{"formula": "C8H10ClNO3", "sg": "#2", "xc": "r2SCAN+rVV10 shifted to the HSE06 gap", "direct-transition absorption onset at α = 1 × 10⁴ cm⁻¹ [eV]": 3.78, "theoretical optical absorption onset relative to E_g [eV]": 0.04, "direct-transition absorption onset at α = 10 × 10⁴ cm⁻¹ [eV]": 3.79, "direct absorption coefficient at 589 nm [per μm]": 0.00, "photovoltaic efficiency limit of a 0.5 μm film from direct optical transitions [%]": 0.3}
{"formula": "LiGaSi2O6", "sg": "C2/c", "xc": "r2SCAN shifted to the HSE06 gap", "direct-transition absorption onset at α = 1 × 10⁴ cm⁻¹ [eV]": 6.76, "theoretical optical absorption onset relative to E_g [eV]": 0.25, "direct-transition absorption onset at α = 10 × 10⁴ cm⁻¹ [eV]": 7.83, "direct absorption coefficient at 589 nm [per μm]": 0.00, "photovoltaic efficiency limit of a 0.5 μm film from direct optical transitions [%]": 0.0}
{"formula": "Ba2HfO6Pu", "sg": "#148", "xc": "r2SCAN shifted to the HSE06 gap", "direct-transition absorption onset at α = 1 × 10⁴ cm⁻¹ [eV]": 4.02, "theoretical optical absorption onset relative to E_g [eV]": 0.27, "direct-transition absorption onset at α = 10 × 10⁴ cm⁻¹ [eV]": 5.90, "direct absorption coefficient at 589 nm [per μm]": 0.00, "photovoltaic efficiency limit of a 0.5 μm film from direct optical transitions [%]": 0.0}
{"formula": "B2O6RbSb", "sg": "#31", "xc": "r2SCAN shifted to the HSE06 gap", "direct-transition absorption onset at α = 1 × 10⁴ cm⁻¹ [eV]": 5.37, "theoretical optical absorption onset relative to E_g [eV]": 0.53, "direct-transition absorption onset at α = 10 × 10⁴ cm⁻¹ [eV]": 5.97, "direct absorption coefficient at 589 nm [per μm]": 0.00, "photovoltaic efficiency limit of a 0.5 μm film from direct optical transitions [%]": 0.0}
{"formula": "C5H8BrCuF2NO2", "sg": "#11", "xc": "r2SCAN+rVV10 shifted to the HSE06 gap", "direct-transition absorption onset at α = 1 × 10⁴ cm⁻¹ [eV]": 4.01, "theoretical optical absorption onset relative to E_g [eV]": 0.00, "direct-transition absorption onset at α = 10 × 10⁴ cm⁻¹ [eV]": 4.03, "direct absorption coefficient at 589 nm [per μm]": 0.00, "photovoltaic efficiency limit of a 0.5 μm film from direct optical transitions [%]": 0.0}
{"formula": "BiBr6Li2Na", "sg": "#146", "xc": "r2SCAN+rVV10 shifted to the HSE06 gap", "direct-transition absorption onset at α = 1 × 10⁴ cm⁻¹ [eV]": 4.37, "theoretical optical absorption onset relative to E_g [eV]": 0.23, "direct-transition absorption onset at α = 10 × 10⁴ cm⁻¹ [eV]": 4.39, "direct absorption coefficient at 589 nm [per μm]": 0.00, "photovoltaic efficiency limit of a 0.5 μm film from direct optical transitions [%]": 0.0}
{"formula": "KCoMnCl5", "sg": "C2/c", "xc": "r2SCAN+U+rVV10 shifted to the HSE06 gap", "direct-transition absorption onset at α = 1 × 10⁴ cm⁻¹ [eV]": 4.28, "theoretical optical absorption onset relative to E_g [eV]": 0.06, "direct-transition absorption onset at α = 10 × 10⁴ cm⁻¹ [eV]": 5.65, "direct absorption coefficient at 589 nm [per μm]": 0.00, "photovoltaic efficiency limit of a 0.5 μm film from direct optical transitions [%]": 0.0}
{"formula": "NiO8Tc2", "sg": "#12", "xc": "r2SCAN+U+rVV10 shifted to the HSE06 gap", "direct-transition absorption onset at α = 1 × 10⁴ cm⁻¹ [eV]": 4.08, "theoretical optical absorption onset relative to E_g [eV]": 0.10, "direct-transition absorption onset at α = 10 × 10⁴ cm⁻¹ [eV]": 4.26, "direct absorption coefficient at 589 nm [per μm]": 0.00, "photovoltaic efficiency limit of a 0.5 μm film from direct optical transitions [%]": 0.0}
{"formula": "C2H5ClN4", "sg": "#14", "xc": "r2SCAN+rVV10 shifted to the HSE06 gap", "direct-transition absorption onset at α = 1 × 10⁴ cm⁻¹ [eV]": 5.60, "theoretical optical absorption onset relative to E_g [eV]": 0.04, "direct-transition absorption onset at α = 10 × 10⁴ cm⁻¹ [eV]": 6.13, "direct absorption coefficient at 589 nm [per μm]": 0.00, "photovoltaic efficiency limit of a 0.5 μm film from direct optical transitions [%]": 0.0}
{"formula": "K3PmPr2Se6", "sg": "#12", "xc": "r2SCAN+rVV10 shifted to the HSE06 gap", "remark": "4f levels left out", "direct-transition absorption onset at α = 1 × 10⁴ cm⁻¹ [eV]": 3.21, "theoretical optical absorption onset relative to E_g [eV]": 0.58, "direct-transition absorption onset at α = 10 × 10⁴ cm⁻¹ [eV]": 3.33, "direct absorption coefficient at 589 nm [per μm]": 0.00, "photovoltaic efficiency limit of a 0.5 μm film from direct optical transitions [%]": 2.2}
{"formula": "Cd4Ge5HLiO15", "sg": "#2", "xc": "r2SCAN shifted to the HSE06 gap", "direct-transition absorption onset at α = 1 × 10⁴ cm⁻¹ [eV]": 4.22, "theoretical optical absorption onset relative to E_g [eV]": 0.55, "direct-transition absorption onset at α = 10 × 10⁴ cm⁻¹ [eV]": 5.10, "direct absorption coefficient at 589 nm [per μm]": 0.00, "photovoltaic efficiency limit of a 0.5 μm film from direct optical transitions [%]": 0.0}
{"formula": "Tl5AtF8", "sg": "I-4", "xc": "r2SCAN shifted to the HSE06 gap", "direct-transition absorption onset at α = 1 × 10⁴ cm⁻¹ [eV]": 3.65, "theoretical optical absorption onset relative to E_g [eV]": 0.23, "direct-transition absorption onset at α = 10 × 10⁴ cm⁻¹ [eV]": 4.12, "direct absorption coefficient at 589 nm [per μm]": 0.00, "photovoltaic efficiency limit of a 0.5 μm film from direct optical transitions [%]": 0.6}
{"formula": "F2H4N2Sn", "sg": "#12", "xc": "r2SCAN+rVV10 shifted to the HSE06 gap", "direct-transition absorption onset at α = 1 × 10⁴ cm⁻¹ [eV]": 5.99, "theoretical optical absorption onset relative to E_g [eV]": 1.26, "direct-transition absorption onset at α = 10 × 10⁴ cm⁻¹ [eV]": 6.78, "direct absorption coefficient at 589 nm [per μm]": 0.00, "photovoltaic efficiency limit of a 0.5 μm film from direct optical transitions [%]": 0.0}
{"formula": "F4Fr5H", "sg": "#87", "xc": "r2SCAN+rVV10 shifted to the HSE06 gap", "direct-transition absorption onset at α = 1 × 10⁴ cm⁻¹ [eV]": 4.42, "theoretical optical absorption onset relative to E_g [eV]": 0.54, "direct-transition absorption onset at α = 10 × 10⁴ cm⁻¹ [eV]": 4.80, "direct absorption coefficient at 589 nm [per μm]": 0.00, "photovoltaic efficiency limit of a 0.5 μm film from direct optical transitions [%]": 0.0}
{"formula": "CrF6Mo", "sg": "#148", "xc": "r2SCAN+U shifted to the HSE06 gap", "direct-transition absorption onset at α = 1 × 10⁴ cm⁻¹ [eV]": 4.22, "theoretical optical absorption onset relative to E_g [eV]": 1.02, "direct-transition absorption onset at α = 10 × 10⁴ cm⁻¹ [eV]": 4.61, "direct absorption coefficient at 589 nm [per μm]": 0.00, "photovoltaic efficiency limit of a 0.5 μm film from direct optical transitions [%]": 0.0}
{"formula": "C8H6Br2HgN4", "sg": "#14", "xc": "r2SCAN+rVV10 shifted to the HSE06 gap", "direct-transition absorption onset at α = 1 × 10⁴ cm⁻¹ [eV]": 3.36, "theoretical optical absorption onset relative to E_g [eV]": 0.22, "direct-transition absorption onset at α = 10 × 10⁴ cm⁻¹ [eV]": 4.29, "direct absorption coefficient at 589 nm [per μm]": 0.00, "photovoltaic efficiency limit of a 0.5 μm film from direct optical transitions [%]": 1.9}
{"formula": "NaCmBr4", "sg": "#2", "xc": "r2SCAN+rVV10 shifted to the HSE06 gap", "direct-transition absorption onset at α = 1 × 10⁴ cm⁻¹ [eV]": 5.04, "theoretical optical absorption onset relative to E_g [eV]": 0.22, "direct-transition absorption onset at α = 10 × 10⁴ cm⁻¹ [eV]": 5.20, "direct absorption coefficient at 589 nm [per μm]": 0.00, "photovoltaic efficiency limit of a 0.5 μm film from direct optical transitions [%]": 0.0}
{"formula": "Rb2BiF7", "sg": "C2/c", "xc": "r2SCAN shifted to the HSE06 gap", "direct-transition absorption onset at α = 1 × 10⁴ cm⁻¹ [eV]": 4.53, "theoretical optical absorption onset relative to E_g [eV]": 0.23, "direct-transition absorption onset at α = 10 × 10⁴ cm⁻¹ [eV]": 4.89, "direct absorption coefficient at 589 nm [per μm]": 0.00, "photovoltaic efficiency limit of a 0.5 μm film from direct optical transitions [%]": 0.0}
{"formula": "NaCaBeCl5", "sg": "C2/c", "xc": "r2SCAN+rVV10 shifted to the HSE06 gap", "direct-transition absorption onset at α = 1 × 10⁴ cm⁻¹ [eV]": 7.00, "theoretical optical absorption onset relative to E_g [eV]": 0.19, "direct-transition absorption onset at α = 10 × 10⁴ cm⁻¹ [eV]": 7.45, "direct absorption coefficient at 589 nm [per μm]": 0.00, "photovoltaic efficiency limit of a 0.5 μm film from direct optical transitions [%]": 0.0}
{"formula": "As2GeO8Sr", "sg": "#12", "xc": "r2SCAN shifted to the HSE06 gap", "direct-transition absorption onset at α = 1 × 10⁴ cm⁻¹ [eV]": 5.28, "theoretical optical absorption onset relative to E_g [eV]": 0.32, "direct-transition absorption onset at α = 10 × 10⁴ cm⁻¹ [eV]": 6.39, "direct absorption coefficient at 589 nm [per μm]": 0.00, "photovoltaic efficiency limit of a 0.5 μm film from direct optical transitions [%]": 0.0}
{"formula": "InMgMnO4", "sg": "#91", "xc": "r2SCAN+U shifted to the HSE06 gap", "direct-transition absorption onset at α = 1 × 10⁴ cm⁻¹ [eV]": 3.03, "theoretical optical absorption onset relative to E_g [eV]": 0.14, "direct-transition absorption onset at α = 10 × 10⁴ cm⁻¹ [eV]": 4.92, "direct absorption coefficient at 589 nm [per μm]": 0.00, "photovoltaic efficiency limit of a 0.5 μm film from direct optical transitions [%]": 2.9}
{"formula": "Br2CdClK", "sg": "#11", "xc": "r2SCAN+rVV10 shifted to the HSE06 gap", "direct-transition absorption onset at α = 1 × 10⁴ cm⁻¹ [eV]": 4.42, "theoretical optical absorption onset relative to E_g [eV]": 0.18, "direct-transition absorption onset at α = 10 × 10⁴ cm⁻¹ [eV]": 5.13, "direct absorption coefficient at 589 nm [per μm]": 0.00, "photovoltaic efficiency limit of a 0.5 μm film from direct optical transitions [%]": 0.0}
{"formula": "Cl10Mg3Tl4", "sg": "#139", "xc": "r2SCAN+rVV10 shifted to the HSE06 gap", "direct-transition absorption onset at α = 1 × 10⁴ cm⁻¹ [eV]": 5.10, "theoretical optical absorption onset relative to E_g [eV]": 0.01, "direct-transition absorption onset at α = 10 × 10⁴ cm⁻¹ [eV]": 5.47, "direct absorption coefficient at 589 nm [per μm]": 0.00, "photovoltaic efficiency limit of a 0.5 μm film from direct optical transitions [%]": 0.0}
{"formula": "CaCl4F4Pb3", "sg": "#99", "xc": "r2SCAN shifted to the HSE06 gap", "direct-transition absorption onset at α = 1 × 10⁴ cm⁻¹ [eV]": 5.19, "theoretical optical absorption onset relative to E_g [eV]": 0.41, "direct-transition absorption onset at α = 10 × 10⁴ cm⁻¹ [eV]": 5.52, "direct absorption coefficient at 589 nm [per μm]": 0.00, "photovoltaic efficiency limit of a 0.5 μm film from direct optical transitions [%]": 0.0}
{"formula": "Cl6LiMnSc", "sg": "#163", "xc": "r2SCAN+U shifted to the HSE06 gap", "direct-transition absorption onset at α = 1 × 10⁴ cm⁻¹ [eV]": 4.89, "theoretical optical absorption onset relative to E_g [eV]": 0.06, "direct-transition absorption onset at α = 10 × 10⁴ cm⁻¹ [eV]": 5.02, "direct absorption coefficient at 589 nm [per μm]": 0.00, "photovoltaic efficiency limit of a 0.5 μm film from direct optical transitions [%]": 0.0}
{"formula": "AcO6RhTe", "sg": "#149", "xc": "r2SCAN shifted to the HSE06 gap", "direct-transition absorption onset at α = 1 × 10⁴ cm⁻¹ [eV]": 4.08, "theoretical optical absorption onset relative to E_g [eV]": 0.31, "direct-transition absorption onset at α = 10 × 10⁴ cm⁻¹ [eV]": 4.26, "direct absorption coefficient at 589 nm [per μm]": 0.00, "photovoltaic efficiency limit of a 0.5 μm film from direct optical transitions [%]": 0.0}
{"formula": "C24H32FeN8O4", "sg": "#2", "xc": "r2SCAN+rVV10 shifted to the HSE06 gap", "direct-transition absorption onset at α = 1 × 10⁴ cm⁻¹ [eV]": 3.70, "theoretical optical absorption onset relative to E_g [eV]": 0.48, "direct-transition absorption onset at α = 10 × 10⁴ cm⁻¹ [eV]": 3.73, "direct absorption coefficient at 589 nm [per μm]": 0.00, "photovoltaic efficiency limit of a 0.5 μm film from direct optical transitions [%]": 0.5}
{"formula": "K2BrClF8", "sg": "Immm", "xc": "r2SCAN shifted to the HSE06 gap", "direct-transition absorption onset at α = 1 × 10⁴ cm⁻¹ [eV]": 5.34, "theoretical optical absorption onset relative to E_g [eV]": 0.40, "direct-transition absorption onset at α = 10 × 10⁴ cm⁻¹ [eV]": 6.45, "direct absorption coefficient at 589 nm [per μm]": 0.00, "photovoltaic efficiency limit of a 0.5 μm film from direct optical transitions [%]": 0.0}
{"formula": "Br4CuKNa2", "sg": "#63", "xc": "r2SCAN+rVV10 shifted to the HSE06 gap", "direct-transition absorption onset at α = 1 × 10⁴ cm⁻¹ [eV]": 4.01, "theoretical optical absorption onset relative to E_g [eV]": 0.10, "direct-transition absorption onset at α = 10 × 10⁴ cm⁻¹ [eV]": 6.07, "direct absorption coefficient at 589 nm [per μm]": 0.00, "photovoltaic efficiency limit of a 0.5 μm film from direct optical transitions [%]": 0.0}
{"formula": "C18H20N8O2Pd", "sg": "#2", "xc": "r2SCAN+rVV10 shifted to the HSE06 gap", "direct-transition absorption onset at α = 1 × 10⁴ cm⁻¹ [eV]": 4.58, "theoretical optical absorption onset relative to E_g [eV]": 0.74, "direct-transition absorption onset at α = 10 × 10⁴ cm⁻¹ [eV]": 4.70, "direct absorption coefficient at 589 nm [per μm]": 0.00, "photovoltaic efficiency limit of a 0.5 μm film from direct optical transitions [%]": 0.0}
{"formula": "AlCrO3", "sg": "#148", "xc": "r2SCAN+U shifted to the HSE06 gap", "direct-transition absorption onset at α = 1 × 10⁴ cm⁻¹ [eV]": 5.36, "theoretical optical absorption onset relative to E_g [eV]": 0.06, "direct-transition absorption onset at α = 10 × 10⁴ cm⁻¹ [eV]": 5.53, "direct absorption coefficient at 589 nm [per μm]": 0.00, "photovoltaic efficiency limit of a 0.5 μm film from direct optical transitions [%]": 0.0}
{"formula": "C3H3CuN2", "sg": "P21/c", "xc": "r2SCAN+rVV10 shifted to the HSE06 gap", "direct-transition absorption onset at α = 1 × 10⁴ cm⁻¹ [eV]": 4.10, "theoretical optical absorption onset relative to E_g [eV]": 0.21, "direct-transition absorption onset at α = 10 × 10⁴ cm⁻¹ [eV]": 4.22, "direct absorption coefficient at 589 nm [per μm]": 0.00, "photovoltaic efficiency limit of a 0.5 μm film from direct optical transitions [%]": 0.0}